Calculations on tetragonal FeCoZnGe [I4̄m2] with r2SCAN yield a principal component of the electric field gradient at the iron site of -1.32 ×10²¹ V/m², an asymmetry parameter of the electric field gradient at Fe of 0.00, a principal component of the electric field gradient at the cobalt site of 5.00 ×10²¹ V/m², an asymmetry parameter of the electric field gradient at Co of 0.00, a modulus of the cobalt nuclear quadrupole coupling e²Qq/h of 50.8 MHz and a highest ν_NQR(Co) of 10.9 MHz.